Calculated properties

At the DFT-r2SCAN level, Pd2Au8Zn in C2/m shows a ratio of absorption cross-section to particle volume for a small sphere suspended in water at wavelengths of 400 to 700 nm of 24 μm²/μm³ and a ratio of absorption cross-section to particle volume for a small sphere suspended in water at wavelengths of 700 to 1350 nm of 4.6 μm²/μm³. According to DFT-r2SCAN, IrNi2Mg8 in C2/m, no. 12 has a ratio of absorption cross-section to particle volume for a small sphere suspended in water at wavelengths of 400 to 700 nm of 15 μm²/μm³ and a ratio of absorption cross-section to particle volume for a small sphere suspended in water at wavelengths of 700 to 1350 nm of 5.2 μm²/μm³. According to DFT-r2SCAN, Y4As3Se in I4/mmm, no. 139 has a ratio of absorption cross-section to particle volume for a small sphere suspended in water at wavelengths of 400 to 700 nm of 9.7 μm²/μm³ and a ratio of absorption cross-section to particle volume for a small sphere suspended in water at wavelengths of 700 to 1350 nm of 13 μm²/μm³. At the DFT-r2SCAN level, RhNi3Ca2 in R-3m, no. 166 shows a ratio of absorption cross-section to particle volume for a small sphere suspended in water at wavelengths of 400 to 700 nm of 22 μm²/μm³ and a ratio of absorption cross-section to particle volume for a small sphere suspended in water at wavelengths of 700 to 1350 nm of 4.5 μm²/μm³. According to DFT-r2SCAN, AuIr2La2 in Immm, no. 71 has a ratio of absorption cross-section to particle volume for a small sphere suspended in water at wavelengths of 400 to 700 nm of 11 μm²/μm³ and a ratio of absorption cross-section to particle volume for a small sphere suspended in water at wavelengths of 700 to 1350 nm of 5.8 μm²/μm³. According to DFT-r2SCAN, Co7V in P-6m2, no. 187 has a ratio of absorption cross-section to particle volume for a small sphere suspended in water at wavelengths of 400 to 700 nm of 8.1 μm²/μm³ and a ratio of absorption cross-section to particle volume for a small sphere suspended in water at wavelengths of 700 to 1350 nm of 2.9 μm²/μm³. According to DFT-r2SCAN, Al4Zn5Ag in C2/m, no. 12 has a ratio of absorption cross-section to particle volume for a small sphere suspended in water at wavelengths of 400 to 700 nm of 6.8 μm²/μm³ and a ratio of absorption cross-section to particle volume for a small sphere suspended in water at wavelengths of 700 to 1350 nm of 1.1 μm²/μm³. According to DFT-r2SCAN, Hf2SbAs in R3m, no. 160 has a ratio of absorption cross-section to particle volume for a small sphere suspended in water at wavelengths of 400 to 700 nm of 13 μm²/μm³ and a ratio of absorption cross-section to particle volume for a small sphere suspended in water at wavelengths of 700 to 1350 nm of 4.9 μm²/μm³.